First-principles data

Formula & Space group & Case & Theory & Remark & Result \\
\hline
MoWPt10 & C2/m & - & hybrid DFT (HSE06) & - & formation energy from the elements -0.24 eV atom⁻¹ \\
B6N5P & Pmm2 & - & DFT (r2SCAN) & - & atomic volume 6.8 Å³ per atom \\
NaBiHf$_2$O$_6$ & Imm2, #44 & +1% axial strain in the [001] direction & HISS+SOC & - & atomic volume 13.2 Å³ per atom \\
KCd$_2$InSe$_4$ & I-42m, #121 & ε$_{biax}$ = +2% in the (001) plane & DFT-PBEsol & doubtful: it relaxed to a cell whose proportions differ from the given one's by over 8% & atomic volume 30.3 Å³ per atom \\
ScTi$_5$ & P-62m, #189 & with the lattice vectors of ScHf$_5$ & DFT (r2SCAN) & - & electronic DOS in a window of about ±0.2 eV centered on the Fermi energy 1.380 states/eV per atom; Drude plasma energy ħω_p averaged over directions 2.393 eV; in-plane Drude plasma frequency 2.483 eV; bare c-axis plasma frequency ω$_p$,c 2.201 eV; product of resistivity and electron mean free path, averaged over directions 16.08 10⁻¹⁶ Ω m²; bulk resistivity × MFP, basal plane 15.60 10⁻¹⁶ Ω m² \\
SrAs$_2$Se$_2$S$_2$ & P1, #1 & - & DFT-PBEsol & doubtful & hole effective mass (harmonic mean over directions) 1.071 m_0 \\
HfZn$_2$Ga & F222, #22 & - & r²SCAN+SOC & doubtful: the cell and its end members may not have kept one structure & enthalpy of mixing ΔH$_{mix}$ from the I4/mmm end members HfGa$_3$ and HfZn$_3$ 84.46 meV/atom \\
ordered Cs$_{0.25}$K$_{0.75}$H & I4/mmm, #139 & ε$_{biax}$ = +0.8% in the (001) plane & HISS & - & computed E$_g$ 3.97 eV \\
Ta$_{10}$AgAu & C2/m, #12 & - & DFT (r2SCAN) & - & mean interatomic distance between gold and its 14 nearest neighbouring atoms 3.041 Å; mean interatomic distance between silver and its 14 nearest neighbouring atoms 3.039 Å \\
NaIrSe$_2$ & P-3m1, #164 & - & WC & doubtful: it includes the strain energy of another functional's geometry & formation energy from the elements -0.60 eV atom⁻¹ \\
CuPt$_4$ & Fmmm, #69 & - & hybrid DFT (HSE06) & - & atomic volume 14.5 Å³ per atom \\
La3RhAl3Sn2 & P-62m & - & DFT (r2SCAN) & - & atomic volume 24.8 Å³ per atom \\
ScAuPtZn & F-43m, #216 & - & PET-OMat-S (machine-learned potential) & - & lowest zone-centre optic mode frequency (negative when imaginary) 63.34 1/cm \\
3R-molybdenum diselenide & R3m, #160 & ε$_{biax}$ = +2.4% in the (0001) plane & DFT (LDA) & - & total energy per atom referenced to zero strain 14.93 meV/atom; avg. in-plane stress (+ = tension) 5.111 GPa \\
ReRh$_2$ & Cmcm, #63 & ε$_{biax}$ = -1% in the (010) plane & hybrid DFT (HSE06) & - & atomic volume 13.5 Å³ per atom \\
PdPtH$_6$ & R-3, #148 & - & DFT (r2SCAN) & - & unit-cell parameter a 4.530 Å; lattice parameter c 11.52 Å; crystal density 7.482 g/cm³; ⟨d$_{NN}$⟩ 1.681 Å; minimum distance from Pd to its nearest neighbors 1.722 Å; longest Pd bond length in the first coordination shell 1.722 Å \\
InAl$_4$SbAs$_4$ & Imm2, #44 & ε$_{biax}$ = +1.5% in the (001) plane & DFT (r2SCAN) & - & static k value 11.6 \\
Nb$_6$NiGa & Pm-3, #200 & - & DFT (r2SCAN) & - & formation energy from the elements -0.14 eV atom⁻¹ \\
PdCo8 & I4/mmm & - & MEAM (force field) & without LO-TO splitting & highest Γ-point phonon frequency 310 1/cm \\
delafossite ScCuO$_2$ & R-3m, #166 & -1.6% axial strain in the [1-100] direction & DFT (r2SCAN) & - & lowest zone-centre optic mode frequency (negative when imaginary) 137.7 1/cm; average electronic part of the relative permittivity 5.536; orientationally averaged refractive index in the long-wavelength limit 2.353 \\
BaSrCu$_2$S$_2$F$_2$ & P4mm, #99 & - & DFT-PBEsol & - & m$_e$* 0.52 m_0 \\
Li3PS4 & I-42m & on the lattice of Li3PSe4 & HISS & - & computed minimum vertical band gap 4.527 eV \\
MgAgBr3 & R-3 & on the lattice of MgAgCl3 & DFT (r2SCAN) & - & computed minimum vertical band gap 3.558 eV \\
Sn4TiS4Se6 & P3m1 & at 4 GPa & r²SCAN+D3(BJ) & without LO-TO splitting & highest Γ-point phonon frequency 355 1/cm \\